HISS predicts that V_O near the a-SiO2/a-InGaZnO4 interface (5.6 Å into the amorphous SiO2 from interface 2, at a site bonded to 2 Si) (remark: one site in one model; a metastable level in HSE06; the same calculation in HSE06 missed its lab check) has a thermodynamic charge-state transition energy (+1/0) measured from the valence band top of amorphous InGaZnO4 of 1.18 eV.
TASK gives N on O's site near the interface of amorphous Al2O3 on amorphous InGaZnO4 (6.5 Å into the amorphous InGaZnO4 from interface 1) (remark: one site in one model; a metastable level in HSE06; the glass itself may hold the carrier; includes a wider rearrangement of the stack; its depth differs with its charge; the same calculation in HSE06 missed its lab check) a thermodynamic charge-state transition energy (+2/+1) measured from the valence band top of amorphous InGaZnO4 of 1.50 eV and a thermodynamic charge-state transition energy (+1/0) measured from the valence band top of amorphous InGaZnO4 of 1.95 eV.
r²SCAN gives near-interfacial V_O defect containing 2 added H atoms, a-HfO2 on a-InGaZnO4 (2.4 Å into the amorphous InGaZnO4 from interface 1) (remark: one site in one model; one charge is only metastable; the glass itself may hold the carrier; includes a wider rearrangement of the stack; the same calculation in HSE06 missed its lab check) a thermodynamic charge-state transition energy (+2/+1) measured from the valence band top of amorphous InGaZnO4 of 2.24 eV, a thermodynamic charge-state transition energy (+2/0) measured from the valence band top of amorphous InGaZnO4 of 2.22 eV and a thermodynamic charge-state transition energy (+1/0) measured from the valence band top of amorphous InGaZnO4 of 2.20 eV.